Simulation summary

According to r²SCAN, Na2BiSbSe4 (P21/m) has a net spin moment of 0.00 μB per atom.
According to r²SCAN, the (101) surface of TiTaB2 (P21/m) has a surface energy of 3.55 J/m2.
At the r²SCAN level, rhombohedral MgMn(CN$_2$)$_2$ (R$\bar{3}$m, rhombohedral) (temperature: 300) (remark: without scattering by spins) shows a LTC in the direction of easiest heat flow at room temperature from the phonon Boltzmann equation at the r2SCAN level of 11.49 W/(m K), an isotopically pure average lattice thermal conductivity at room temperature (r2SCAN, BTE) of 10.97 W/(m K), an a-axis lattice thermal conductivity at room temperature (r2SCAN, phonon BTE) of 10.59 W/(m K), a lattice thermal cond. κ$_{latt}$ ∥ b (T = 300 K, r2SCAN, Boltzmann eq.) of 10.59 W/(m K) and a c-axis phonon thermal conductivity κ$_{ph}$ at room temperature (Boltzmann transport equation, r²SCAN meta-GGA) of 11.49 W/(m K).
According to optB86b-vdW, monoclinic Rb$_3$O (C2/m, monoclinic) has a net spin moment of 0.00 μB per atom.
At the r²SCAN level, trigonal Au$_2$Al$_7$N$_7$ (P3m1, trigonal) shows a volume of 11.5 Å^3/atom.
At the r²SCAN level, hexagonal Tc$_6$RuPt (P$\bar{6}$m2, hexagonal) shows a TDDFT reflectance at 58.4 nm of 35.5 %, a TDDFT reflectance at 30.4 nm of 0.56 %, an absorption length at 58.4 nm (TDDFT) of 4.0 nm and an absorption length at 30.4 nm (TDDFT) of 16.2 nm.
At the DD-r²SCANH with spin-orbit coupling level, triclinic YBi$_7$Au$_4$O$_{18}$ (P1, triclinic) shows a calculated band gap E$_g$ of 2.41 eV.
According to HSE06, CsRb4SnP3 (P21/c) has a calculated band gap E$_g$ of 1.50 eV.
At the HSE06 level, monoclinic ordered Ga$_{0.75}$Al$_{1.25}$O$_3$ (Cm, monoclinic) shows a calculated minimum direct energy gap of 5.52 eV, a calculated E$_g$^SOC of 5.41 eV, a density of 4.58 g/cm³ and an E$_{hull}$ (compound itself excluded from the hull) of 8 meV atom⁻¹.
According to r²SCAN, Zr2CN (P4/mmm) has a √⟨v_F²⟩ of 8.79 10⁵ m/s, an a-axis plasma frequency of 6.02 eV, a plasma frequency along the b axis of 6.02 eV and an unscreened plasma frequency along c of 6.44 eV.
At the r²SCAN+U level, orthorhombic Ti$_2$O$_3$ (Pnma, orthorhombic) shows a net spin moment of 0.40 μB per atom.
According to r²SCAN+rVV10, trigonal HgSnSe$_2$ (P3m1, trigonal) has a calculated band gap E$_g$ of 0.38 eV.